Calculated properties

formula, space group, system, method, theoretical energy band gap [eV], experiment
ScCu2YTe4, P2/m, -, DFT-HSE06, 0.73, -
Co2Ge3O8, Pmn2_1, -, DFT-HSE06, 3.57, -
stannic oxide (SnO2), Fd-3m, -, DFT-r2SCAN, 2.42, "SnO2 (phase not stated): band gap = 3.5 eV (approximate value, undoped n-type)"
MgZnO2, P3m1, -, B3LYP, 3.85, "Mg0.5Zn0.5O (alloy): band gap = 4.5 eV (film, metastable solid solution)"
In4CdP4Se, R3m, -, DFT-HSE06, 1.25, -
HfOS, P213, -, DFT-HSE06, 4.01, -
In2TiO5, Pnma, start: r²SCAN, GW (G0W0@r²SCAN), 3.89, -
ScHf5N5, R3m, -, DFT-r2SCAN, 0.00, -